compound, space group, case, method, remark, initial-state B 1s binding-energy shift from the perfect crystal (one atom 1.3 Å from the defect's centre) [eV], initial-state B 1s binding-energy shift from the perfect crystal (mean over 2 atoms 2.3 Å from the defect's centre) [eV], initial-state B 1s binding-energy shift from the perfect crystal (mean over 2 atoms 2.5 Å from the defect's centre) [eV], initial-state B 1s binding-energy shift from the perfect crystal (mean over 2 atoms 2.8 Å from the defect's centre) [eV], initial-state B 1s binding-energy shift from the perfect crystal (mean over 2 atoms 3.6 Å from the defect's centre) [eV]
h-BN, P63/mmc, "B on N's site next to Mg on B's site, at the measured lattice, charge +3", r²SCAN, "such values missed their lab check, which had only other elements", 5.04, 3.29, 2.89, 2.73, 2.94